Calculations on a Lu substitutional on Hf (Lu$_{\mathrm{Hf}}$) in cubic HfV$_{2}$O$_{7}$ [Pa$\bar{3}$] (1-in-4 replacement) with r²SCAN yield an a-axis length of 8.940 angstrom, an average nearest-neighbor distance at the 6-coordinate dopant site of 2.185 angstrom and a lattice volume change on a per-atom basis of 2.288 %.
With r²SCAN, we obtain for CuGe$_{2}$As$_{3}$ [Cc] an a-axis length of 6.844 angstrom, a lattice parameter b of 11.89 angstrom, a unit-cell edge length c of 6.863 angstrom, a mass per unit volume of 5.463 g cm⁻³, an average nearest-neighbor distance of 2.372 angstrom and a lattice angle β of the conventional cell of 109.2 deg.
Calculations on a neutral Ti vacancy in LaTi2Rh2 [I4/mmm] (25-atom cell) with GGA-PBEsol yield a density of states within about 0.4 eV of the Fermi energy of 0.948 states/eV per atom.
With WC, we obtain for NbAuAl [I4mm] (remark: doubtful: it includes the strain energy of another functional's geometry) a ΔH$_{f}$ of -0.3 eV/atom.
With HSE06, we obtain for the In$_{2}$Te (0001) surface [P$\bar{3}$m1] (film 16.6 angstroms in thickness) a theoretical energy band gap of 0.0 eV.
Calculations on InSbGeTe$_{4}$ [R3m] with r2SCAN+rVV10 yield a cell volume per atom of 30 Å³/atom.
With LDA, we obtain for the Mn$_{3}$Sn (0001) surface [P6$_{3}$/mmc] (film 4.2 angstroms in thickness) (remark: doubtful: it includes the strain energy of another functional's geometry) a surface energy γ of 2.2 J m⁻².
Calculations on the CdSbO$_{2}$Cl (010) surface [P2$_{1}$/m] (film 8.0 angstroms in thickness) with HSE06 yield a theoretical minimum direct band gap of 3.471 eV.
With r²SCAN, we obtain for Sc3Pd2Cu [P-3m1] an a-axis length of 4.632 angstrom, a unit-cell edge length c of 11.37 angstrom, a mass per unit volume of 6.467 g cm⁻³, an average nearest-neighbor distance of 2.825 angstrom and a shortest interatomic distance of 2.817 angstrom.
Calculations on the K$_{2}$AgCoH$_{6}$ (11$\bar{2}$0) surface [P$\bar{3}$m1] (film 11.2 angstroms in thickness) with HISS yield a theoretical energy band gap of 3.7 eV.
With optB88-vdW, we obtain for a (110) film of TiMo2 (about 11 Å thick, with Ta for the outermost Ti) (remark: doubtful) a density of states within about 0.2 eV of the Fermi energy of 0.778 states/eV per atom.
Calculations on the Zr$_{3}$Rh$_{2}$PdAl$_{3}$ (10$\bar{1}$0) surface [P$\bar{6}$2m] (film 12.3 angstroms in thickness) with HSE06 yield a density of states within about 0.2 eV of the Fermi energy of 0.506 states/eV per atom.
With MACE-MPA-0 (machine-learned potential), we obtain for an As substitutional on Cu (As$_{\mathrm{Cu}}$) in chalcopyrite CuBS$_{2}$ (1-in-10 replacement) an energy of substitution of 2.7 eV.
Calculations on the Cd$_{2}$Zn$_{3}$S$_{4}$Se (100) surface [I$\bar{4}$m2] (film 7.9 angstroms in thickness) with GGA-PBEsol yield a surface energy γ of 0.4 J m⁻².
With MS-B86bl, we obtain for a neutral Zr vacancy (V$_{\mathrm{Zr}}$) (16-fold site) in Zr$_{4}$SiC$_{2}$ [P2$_{1}$/m] (28-atom supercell, elemental reference states) (remark: doubtful: it includes the strain energy of another functional's geometry) a defect formation enthalpy ΔH$_{f}$ of 4.2 eV.
Calculations on Sr$_{3}$Au$_{2}$Sn$_{4}$ [C2/m] with GGA-PBEsol yield a mean Sn–neighbor distance (3 nearest neighbors) of 2.847 angstrom.